Simulation summary

the aqueous cleavage of the Ga-P bond of Ga(OH)2(H2O)-PH2 (a cluster model of GaP) by HCl, 3 further explicit waters, etchant at 1 mol/L, its parts already together, a path on which the metal first binds the new group by PBE0-D3(BJ)/SMD//B3LYP-D4 (remark: this method missed its lab check; the change with temperature is unreliable; the metal has fewer neighbors than in many solids, so may react far more easily than its film; the metal may hold too few waters; ωB97M-V's barriers on metals are below measured ones) -> log10 of the Eyring rate per bond in s⁻¹ (80 °C, 1 mol/L of preassociated etchant) 3.7